Simulation summary

Q: What does HSE06 hybrid DFT give for the complex formed by S replacing O and Fe replacing Ga in monoclinic gallium oxide (charge 0, spin 5/2, on the O site with 3 Ga at a mean 1.91 Å and the Ga site with 6 O at a mean 2.00 Å, about C1 symmetry, nucleus: S with 2 Ga at 2.18 to 2.28 Å and 1 Fe at 2.31 Å, part of the defect, 2.31 Å from the atom with the most spin)?
A: The ³³S nuclear quadrupole coupling constant is -7.99 MHz, the η is 0.79, the site spin magnetisation (Voronoi-cell integration) is 0.136 electrons, the local s-channel spin population (PAW-sphere projection) is 0.008 electrons and the atomic p spin population ρ_p (PAW sphere) is 0.087 electrons.